- AlCu2Nd (P63/mmc): r²SCAN (remark: 4f levels left out) swelling on filling with Li 23.0 %, mean voltage on filling with Li -0.59 V, mean binding energy of Li in the voids -0.59 eV, energy above rivals once filled with Li 139 meV per atom, size of the change of volume for each Li atom added 17.39 Å³